DFT results

formula  symmetry  method  average volume per atom [Å3/atom]
ThMnAl  No. 74  DFT-r2SCAN  20.9
CoScTe  No. 216  DFT-PBEsol  17.8